Calculated properties

[r2SCAN-D4//ωB97X-D3(BJ)] gaseous C2HF5, name: pentafluoroethane: IE_ad = 11.48 eV